First-principles data

| Crystal | Case | Method | Remark | Result |
|---|---|---|---|---|
| In2O3 (Ia-3) with Hf on 6.25% of the In sites (1.9×10²¹ cm⁻³) | periodic array of neutral dopants, site beside 6 O, at the undoped r2SCAN lattice, site symmetry 2, no spin-orbit coupling | LAK on r2SCAN geometries | not checked against measurements; another form is close in energy, and other methods may prefer it | ΔE_VBM (doped minus undoped, host cores aligned) -0.097 eV; Bloch spectral weight of the VB edge 90 %; proportion of the VBM wavefunction residing on Hf 0.2 %; ΔEC on doping (host-core aligned) 0.087 eV; spectral weight retained by the conduction band edge 98 %; Hf character at the bottom of the conduction band 1.5 % |
| 4H-SiC:Sn (P63mc, [Sn] = 3.0×10²¹ cm⁻³, 6.25% of C sites) | periodic array of neutral dopants, site beside 4 Si (hexagonal), at the undoped r2SCAN lattice, site symmetry 3m, no spin-orbit coupling | HSE06 on r2SCAN geometries | not checked against measurements; another form is close in energy, and other methods may prefer it; the doped cell is a semimetal | ΔE_VBM (doped minus undoped, host cores aligned) -0.342 eV; Bloch spectral weight of the VB edge 70 %; proportion of the VBM wavefunction residing on Sn 0.5 % |
| germanium (space group Fd-3m) substitutionally doped with phosphorus to 6.8×10²⁰ atoms/cm³ (1.56 atomic percent) | periodic array of neutral dopants, at the undoped r2SCAN lattice, no spin-orbit coupling, conduction band edge taken at L | r2SCAN | not checked against measurements | ΔE_VBM (doped minus undoped, host cores aligned) -0.067 eV; Bloch spectral weight of the VB edge 98 %; proportion of the VBM wavefunction residing on P 1.2 %; ΔEC on doping (host-core aligned) -0.093 eV; spectral weight retained by the conduction band edge 96 %; P character at the bottom of the conduction band 2.1 % |
| Te-substituted 3C-SiC (F-43m) at a doping level of 1.8×10²¹ atoms/cm³ (3.7% of Si lattice positions) | periodic array of neutral dopants, at the undoped r2SCAN lattice, site symmetry -43m, no spin-orbit coupling | r2SCAN | not checked against measurements; another form is close in energy, and other methods may prefer it | ΔE_VBM (doped minus undoped, host cores aligned) -0.118 eV; Bloch spectral weight of the VB edge 97 %; proportion of the VBM wavefunction residing on Te 0.7 %; ΔEC on doping (host-core aligned) -0.253 eV; spectral weight retained by the conduction band edge 97 %; Te character at the bottom of the conduction band 14 % |
| Si3Ge (P-4m2) with C on 6.25% of the Ge sites (7.5×10²⁰ cm⁻³) | ordered alloy, periodic array of neutral dopants, at the undoped r2SCAN lattice, no spin-orbit coupling | r2SCAN | not checked against measurements | ΔE_VBM (doped minus undoped, host cores aligned) -0.024 eV; Bloch spectral weight of the VB edge 95 %; proportion of the VBM wavefunction residing on C 1.6 %; ΔEC on doping (host-core aligned) 0.010 eV; spectral weight retained by the conduction band edge 94 %; C character at the bottom of the conduction band 1.4 % |
| S-doped InAs (F-43m, 5.6×10²⁰ cm⁻³, 3.12% of As sites substituted) | periodic array of neutral dopants, at the undoped r2SCAN+rVV10 lattice, no spin-orbit coupling | TASK on r2SCAN geometries | not checked against measurements | ΔE_VBM (doped minus undoped, host cores aligned) -0.074 eV; Bloch spectral weight of the VB edge 97 %; proportion of the VBM wavefunction residing on S 1.1 %; ΔEC on doping (host-core aligned) -0.107 eV; spectral weight retained by the conduction band edge 98 %; S character at the bottom of the conduction band 1.6 % |
| 4H-SiC (P63mc) with Ga on 1.56% of the C sites (7.6×10²⁰ cm⁻³) | periodic array of neutral dopants, site beside 4 Si (hexagonal), at the undoped r2SCAN lattice, site symmetry 3m, no spin-orbit coupling | r2SCAN | not checked against measurements; another form is close in energy, and other methods may prefer it | ΔE_VBM (doped minus undoped, host cores aligned) -0.124 eV; Bloch spectral weight of the VB edge 79 %; proportion of the VBM wavefunction residing on Ga 1.2 %; exchange splitting of the valence band maximum (minority minus majority spin) 0.016 eV; ΔEC on doping (host-core aligned) 0.004 eV; spectral weight retained by the conduction band edge 97 % |
| silicon (space group Fd-3m) substitutionally doped with nitrogen to 7.7×10²⁰ atoms/cm³ (1.56 atomic percent) | periodic array of neutral dopants, at the undoped r2SCAN lattice, site symmetry 3m, no spin-orbit coupling | TASK on r2SCAN geometries | not checked against measurements; another form is close in energy, and other methods may prefer it | ΔE_VBM (doped minus undoped, host cores aligned) -0.035 eV; Bloch spectral weight of the VB edge 89 %; proportion of the VBM wavefunction residing on N 1.9 %; exchange splitting of the valence band maximum (minority minus majority spin) -0.019 eV |
| InGaZnO4:Al (R3m, 25% substitution on the In site, [Al] = 3.1×10²¹ cm⁻³) | crystal with Ga and Zn in separate layers, periodic array of neutral dopants, at the undoped r2SCAN lattice, no spin-orbit coupling | TASK on r2SCAN geometries | not checked against measurements | ΔE_VBM (doped minus undoped, host cores aligned) 0.047 eV; Bloch spectral weight of the VB edge 97 %; proportion of the VBM wavefunction residing on Al 0.0 %; ΔEC on doping (host-core aligned) 0.101 eV; spectral weight retained by the conduction band edge 99 %; Al character at the bottom of the conduction band 2.1 % |
| substitutional Ge_(1−x)Bi_x (Fd-3m, x = 3.12%, [Bi] = 1.4×10²¹ cm⁻³) | periodic array of neutral dopants, at the undoped r2SCAN lattice, no spin-orbit coupling, conduction band edge taken at L | r2SCAN | not checked against measurements | ΔE_VBM (doped minus undoped, host cores aligned) -0.065 eV; Bloch spectral weight of the VB edge 98 %; proportion of the VBM wavefunction residing on Bi 4.5 %; ΔEC on doping (host-core aligned) -0.121 eV; spectral weight retained by the conduction band edge 96 %; Bi character at the bottom of the conduction band 3.6 % |
| germanium (space group Fd-3m) substitutionally doped with tellurium to 3.4×10²⁰ atoms/cm³ (0.781 atomic percent) | periodic array of neutral dopants, at the undoped r2SCAN lattice, no spin-orbit coupling, conduction band edge taken at L | r2SCAN | not checked against measurements; its carriers are neither clearly free nor bound | ΔE_VBM (doped minus undoped, host cores aligned) -0.052 eV; Bloch spectral weight of the VB edge 98 %; proportion of the VBM wavefunction residing on Te 1.1 %; ΔEC on doping (host-core aligned) -0.073 eV; spectral weight retained by the conduction band edge 93 %; Te character at the bottom of the conduction band 1.9 % |
| 4H-SiC:N (P63mc, [N] = 1.0×10²¹ cm⁻³, 2.08% of C sites) | periodic array of neutral dopants, site beside 4 Si (quasi-cubic), at the undoped r2SCAN lattice, site symmetry 3m, no spin-orbit coupling | LAK on r2SCAN geometries | not checked against measurements; another form is close in energy, and other methods may prefer it | ΔE_VBM (doped minus undoped, host cores aligned) -0.044 eV; Bloch spectral weight of the VB edge 98 %; proportion of the VBM wavefunction residing on N 0.6 %; ΔEC on doping (host-core aligned) -0.099 eV; spectral weight retained by the conduction band edge 99 %; N character at the bottom of the conduction band 1.9 % |